DFT (r2SCAN) predicts that an ordered alloy with Ga on 1 of 4 Al sites in AlN [P63mc] (wurtzite structure, neutral Al3GaN4 cell of symmetry P3m1, Ga fills whole (0001) planes, in shear on (10-10) along [-12-10], other stresses relaxed) has a strain perpendicular to the slip plane at a shear strain of 1.4% of 0.0 %, a strain perpendicular to the slip plane at a shear strain of 3.5% of 0.1 %, a strain perpendicular to the slip plane at a shear strain of 7% of 0.4 %, a strain perpendicular to the slip plane at a shear strain of 10.5% of 0.9 %, a strain perpendicular to the slip plane at a shear strain of 14% of 1.5 % and a strain perpendicular to the slip plane at a shear strain of 17.5% of 2.1 %.
DFT (r2SCAN) predicts that an ordered alloy with tin at a site fraction x = 1/32 on the silicon sublattice of Si [Fd-3m] (neutral Si31Sn cell of symmetry I-43m, in shear on (111) along [11-2], other stresses relaxed) has a strain perpendicular to the slip plane at a shear strain of 42% of -2.0 %.
DFT (r2SCAN) predicts that an ordered alloy with silicon at a site fraction x = 1/2 on the germanium sublattice of Ge [Fd-3m] (neutral GeSi cell of symmetry F-43m, in shear on (111) along [11-2], other stresses relaxed) has a strain perpendicular to the slip plane at a shear strain of 21% of 0.2 %, a strain perpendicular to the slip plane at a shear strain of 24.5% of 0.1 %, a strain perpendicular to the slip plane at a shear strain of 28% of 0.0 %, a strain perpendicular to the slip plane at a shear strain of 31.5% of -0.3 %, a strain perpendicular to the slip plane at a shear strain of 35% of -0.7 % and a strain perpendicular to the slip plane at a shear strain of 38.5% of -1.0 %.
DFT (r2SCAN) predicts that InP [F-43m] (under a constant hydrostatic tension of 2 GPa, in shear on (111) along [11-2], other stresses relaxed, stress and strain counted from the hydrostatic state) has a strain perpendicular to the slip plane at a shear strain of 21% of -0.3 %, a strain perpendicular to the slip plane at a shear strain of 24.5% of -0.5 %, a strain perpendicular to the slip plane at a shear strain of 28% of -0.7 %, a strain perpendicular to the slip plane at a shear strain of 31.5% of -1.0 %, a strain perpendicular to the slip plane at a shear strain of 35% of -1.4 % and a strain perpendicular to the slip plane at a shear strain of 38.5% of -1.7 %.
DFT (r2SCAN) predicts that GaAs [F-43m] (in shear on (111) along [-1-12], other stresses relaxed) has a strain perpendicular to the slip plane at a shear strain of 21% of 1.7 %, a strain perpendicular to the slip plane at a shear strain of 24.5% of 2.3 %, a strain perpendicular to the slip plane at a shear strain of 28% of 2.9 %, a strain perpendicular to the slip plane at a shear strain of 31.5% of 3.5 % and a strain perpendicular to the slip plane at a shear strain of 35% of 3.7 %.
DFT (r2SCAN) gives Al [Fm-3m] (in biaxial tension in (100), equal strains in the plane, free along its normal) a perpendicular strain ε_⊥ at an in-plane biaxial strain of 9.5% of -9.6 % and a perpendicular strain ε_⊥ at an in-plane biaxial strain of 10% of -10.8 %.
DFT (r2SCAN) gives TaN [P-6m2] (WC-type structure, in shear on (10-10) along [0001], other stresses relaxed) a strain perpendicular to the slip plane at a shear strain of 1.4% of 0.0 %, a strain perpendicular to the slip plane at a shear strain of 3.5% of 0.1 %, a strain perpendicular to the slip plane at a shear strain of 7% of 0.4 %, a strain perpendicular to the slip plane at a shear strain of 10.5% of 1.0 %, a strain perpendicular to the slip plane at a shear strain of 12.2% of 1.4 % and a strain perpendicular to the slip plane at a shear strain of 14% of 1.8 %.
DFT (r2SCAN) predicts that NiAl [Pm-3m] (in biaxial tension in (110), equal strains in the plane, free along its normal) has a perpendicular strain ε_⊥ at an in-plane biaxial strain of 12% of -8.9 %, a perpendicular strain ε_⊥ at an in-plane biaxial strain of 13% of -9.9 % and a perpendicular strain ε_⊥ at an in-plane biaxial strain of 14% of -11.2 %.